Computed values

Task: estimate the PET-OMat-S (machine-learned potential) result for Mn4PtNi5 (space group P4/mmm) (remark: without LO-TO splitting).
Answer: maximum zone-center phonon frequency (no LO-TO splitting) 251 cm⁻¹

Q: What does HSEsol give for an atomically thin sheet of copper aluminum ditelluride (uniaxially strained in-plane by +3%, normal to a shortest lattice vector)?
A: The theoretical lowest direct band-gap energy E$_{dir}$ is 1.675 eV.